Calculated properties

* Cu3Pt2Sm (P6/mmm, no. 191): DFT (r2SCAN) meta-GGA (r2SCAN) adsorption energy for *H -0.60 eV